First-principles data

Task: estimate the HSE06@PBE result for Ba₄Zn₂AsPBi₂ (Cm, no. 8).
Answer: calculated E_g^dir 0.869 eV

Task: estimate the HSE06@PBE result for Li2TaNbO6 (R3) (+3% uniaxial strain along [0001], other dimensions held).
Answer: calculated E_g^dir 5.439 eV

Task: estimate the r2SCAN+D3(BJ) result for ScB₅N₆ (P-62m, no. 189).
Answer: calculated E_g^dir 2.816 eV

Q: What does HSE06 hybrid DFT give for K₂TaNbO₆ (R3m, no. 160) (+3% biaxial strain parallel to (0001))?
A: The calculated E_g^dir is 3.850 eV.

Task: estimate the r2SCAN+rVV10 result for Zn3GeO4 (Cm).
Answer: calculated E_g^dir 0.986 eV

In experiments on ScN (Fm-3m), the smallest direct gap is 2.1 eV (rock-salt).
Task: estimate the rSCAN result for B1 scandium mononitride.
Answer: calculated E_g^dir 1.311 eV

Task: estimate the DFT (PBEsol) result for In₄Ga₂P₃As₃ (Cm, no. 8).
Answer: calculated E_g^dir 0.184 eV

Task: estimate the PBE0@PBE result for GeSiO4 (P63) (at 3 GPa).
Answer: calculated E_g^dir 7.119 eV